According to LDA, ZnCdHgAsI3 in Pm has an energy relative to the composition-weighted average of Cd2HgAsI3 and Zn2HgAsI3 in their Pm forms of -2.889 meV/atom.